MgTe₂O₅ [No. 60] by r2SCAN+rVV10 -> magnetization M 0.0 μB per atom
Fe₃Ni₃Pt₂ [No. 47] by DFT (r2SCAN) -> magnetization M 1.6 μB per atom
Sr2EuBiO6 [P21/c] by DFT (r2SCAN) -> magnetization M 0.6 μB per atom
ScHBr₂ [No. 194] by DFT (r2SCAN) -> magnetization M 0.0 μB per atom
Zn₂Al₂S₅ [No. 4] by r2SCAN+rVV10 -> magnetization M 0.0 μB per atom
YFeCo₃B [No. 191] by DFT (r2SCAN) -> magnetization M 0.0 μB per atom [experiment: saturation moment per atom 0.717 μB]
Ag₃Ni₄ScO₁₂ [No. 204] by DFT (r2SCAN) -> magnetization M 0.2 μB per atom
CoC₄H₂O₄·3H₂O [No. 2] by r2SCAN+U+rVV10 (remark: the magnetic order is undecided) -> magnetization M 0.1 μB per atom
Zn₄MnSe₄S [No. 44] by DFT (r2SCAN) -> magnetization M 0.0 μB per atom
ZB GaAs by r2SCAN+rVV10 -> magnetization M 0.0 μB per atom
BaTa2V2O11 [R-3m] by r2SCAN+U -> magnetization M 0.0 μB per atom
alpha-FeSO₄ by r2SCAN+U -> magnetization M 0.0 μB per atom
Sc2Co [I4/mcm] by DFT (r2SCAN) -> magnetization M 0.0 μB per atom
Mg₂SnSiN₄ [No. 121] by r2SCAN+rVV10 -> magnetization M 0.0 μB per atom
Sc₆Te₂Se [No. 189] by DFT (r2SCAN) -> magnetization M 0.0 μB per atom
Ba₃NiO₄ [No. 148] by r2SCAN+U -> magnetization M 0.0 μB per atom